1. tetragonal Nb8In in I4/mmm, tetragonal: DFT-r2SCAN maximum phonon energy 30 meV
2. L12 TaRh3: DFT-r2SCAN maximum phonon energy 33 meV
3. hexagonal ThNi2H2 in P6/mmm, hexagonal: DFT-r2SCAN maximum phonon energy 130 meV
4. tetragonal Y3Ni4B4C3 in I4/mmm, tetragonal: DFT-r2SCAN maximum phonon energy 160 meV
5. tetragonal YScAu4 in P4/mmm, tetragonal: DFT-r2SCAN maximum phonon energy 29 meV
6. tetragonal LaCu2Si2 in I4/mmm, tetragonal: DFT-r2SCAN maximum phonon energy 47 meV
7. tetragonal Hf2PdSb3 in P-4m2, tetragonal: PBEsol+SOC maximum phonon energy 24 meV
8. orthorhombic Ca2MgPt2 in Immm, orthorhombic: DFT-r2SCAN maximum phonon energy 40 meV
9. tetragonal Ir2ZnAl in P4/mmm, tetragonal: DFT-r2SCAN maximum phonon energy 49 meV
10. orthorhombic Ca2Cu5Al5 in Pmmm, orthorhombic: DFT-r2SCAN maximum phonon energy 53 meV
11. trigonal HgSb2 in P-3m1, trigonal: PBEsol+SOC maximum phonon energy 19 meV
12. cubic La4As3 in I-43d, cubic: DFT-r2SCAN maximum phonon energy 21 meV
13. orthorhombic NbH in Cccm, orthorhombic: DFT-r2SCAN maximum phonon energy 180 meV
14. orthorhombic Ni3P in Cmcm, orthorhombic: DFT-r2SCAN maximum phonon energy 56 meV
15. orthorhombic V3GaC in Cmcm, orthorhombic: DFT-r2SCAN maximum phonon energy 86 meV
16. tetragonal BaRuP in P4/nmm, tetragonal: DFT-r2SCAN maximum phonon energy 48 meV